Calculated properties

Compound, Symmetry, System, Functional, Remark, Result
SiAsTe, "Pnna, no. 52", "temperature: 600, bands: hse06, carriers: electrons, doping: 19", "AMSET without the carriers' screening of phonons (r2SCAN's bands fitted to HSE06's, with spin-orbit coupling)", -, μn at 600 K from AMSET 27 cm2/V·s; AMSET-calculated n-type mobility at 600 K along the axis with the second-highest mobility 36 cm2/V·s; POP share of the total electron scattering rate at 600 K (pure crystal) 87 %; Fröhlich scattering rate for electrons in the pristine material at 600 K 85.2 per ps; AMSET-calculated mobility at 600 K for an electron concentration of 10¹⁹ cm⁻³ 22 cm2/V·s; AMSET n-type conductivity at 600 K for n = 10¹⁹ cm⁻³ 35 S/cm
HfGe, Cmcm, -, DFT (r2SCAN), -, net magnetization 0.00 μB/atom
AcSb, "Fm-3m, no. 225", -, hybrid DFT (HSE06), -, computed Eg^dir 0.63 eV
(101) ErNiZnSi2 surface, "P4/nmm, no. 129", spin polarization neglected, DFT (r2SCAN), -, surface energy γ 1.45 J m⁻²
(11-20) Hf2IrAl3 surface, "P63/mmc, no. 194", -, DFT (PBEsol), -, surface energy γ 2.04 J m⁻²
TlSbO2, "C2/c, no. 15", -, DFT (r2SCAN), -, ΔHf -1.19 eV per atom
Ba4As3, "I-43d, no. 220", spin-orbit: if heavy, anisotropic Eliashberg theory in r2SCAN, relaxed again to a volume 9% larger than its try's, "anisotropic Migdal–Eliashberg critical temperature Tc (r²SCAN, SOC-corrected where applicable) 0.6 K"
BeCo2O4, "Pnma, no. 62", -, r2SCAN+U+rVV10, -, computed Eg^dir 2.43 eV
PbZr2SnSe6, R-3, -, DFT (r2SCAN), -, incompressibility 35 GPa
(110) ZnGa2GeN4 surface, "Pmn21, no. 31", -, DFT (r2SCAN), -, ionization potential 5.91 eV
AgVO3, "Pm, no. 6", -, "r2SCAN+U, of the electrons alone, at long wavelengths", -, birefringence Δn 0.200; refractive index 2.377
Sc2Zn2O, Fd-3m, (110) surface, r2SCAN+rVV10, -, surface energy γ 0.81 J m⁻²
Y2CF, R-3m, -, DFT (r2SCAN), -, incompressibility 90 GPa
Na2MnTiS4, "P2/m, no. 10", -, DFT (r2SCAN), the magnetic order is undecided, net magnetization 0.62 μB/atom
Zr3Ni2CuSn3, "P3m1, no. 156", -, DFT (r2SCAN), -, net magnetization 0.00 μB/atom
ScHfAu4, C2/m, -, DFT (PBEsol), -, ρ 15.65 g cm⁻³; signed distance to the hull of all other phases (positive above) -29 meV atom⁻¹; DOS(EF) 0.19 per eV per atom
ScHf4Ir3Pt2Sn2Bi2Te, "Cm, no. 8", -, DFT (r2SCAN), -, atomic volume 21.6 Å³ per atom
HfBeSi, "Pmmm, no. 47", -, optB86b-vdW, -, ΔHf -0.56 eV per atom
AgPN2, "I-42d, no. 122", -, hybrid DFT (HSE06), -, net magnetization 0.00 μB/atom
Mg2Ni9Ga8, "P6/mmm, no. 191", -, DFT (r2SCAN), -, intrinsic (phonon-limited) resistivity along the easy transport direction at 300 K 3.90 μΩ-cm
Na6LaBi3, "R-3m, no. 166", -, hybrid DFT (HSE06), -, atomic volume 28.7 Å³ per atom
Na2CrO2, "P-3m1, no. 164", "wavelength: 633, thickness: 10", DFT (r2SCAN), -, plasma energy (minimum over polarisation directions) 0.04 eV; intermediate-to-maximum principal plasma frequency ratio 0.99; photon-energy span of the optically clear window above the lowest-lying plasmon mode 1.00 eV; R(633 nm) 51 %; quasi-static Q_LSPR (−ε1/ε2) at 633 nm 0.09; CIELAB lightness 60
CuHgZnGaTe4, "I-4, no. 82", temperature: 300, DFT (r2SCAN), -, c-axis κ_lat at 300 K from first-principles Boltzmann transport (r²SCAN) 2.35 W/(m·K)
NaSi3As, "R3m, no. 160", -, DFT (r2SCAN), -, ΔHf -0.14 eV per atom